Computed values

According to MACE-MPA-0 (machine-learned potential), MoWPt6Ge8 [R3] has a bulk elastic modulus of 120 GPa. At the SevenNet-0 (machine-learned potential) level, TiMnIr6 [#187] shows a bulk elastic modulus of 262 GPa.